| formula | symmetry | theory | lowest optical phonon at the zone centre (negative if imaginary) [cm⁻¹] | mean electronic relative permittivity | long-wavelength refractive index (mean over directions) | birefringence (extraordinary less ordinary index) |
|---|---|---|---|---|---|---|
| TiSiO4 | I-4 | PBEsol | 20.05 | 2.598 | 1.612 | 0.000 |